Co2CuAl4 (C2/m) by MS-B86bl (remark: doubtful: it includes the strain energy of another functional's geometry) => heat of formation -0.16 eV atom⁻¹
HfRh<sub>4</sub>Ag<sub>2</sub>Si (#123) by WC => electronic density of states near the Fermi level (within about 0.2 eV) 0.587 states/eV per atom
Pb<sub>2</sub>SnZnS<sub>4</sub> (#6) by r2SCANh => computed band-gap energy 2.03 eV
MnFe<sub>2</sub>Si<sub>3</sub> (#65), on the lattice of MnFe2Ge3 by HSE06 (remark: doubtful) => bulk modulus B 57 GPa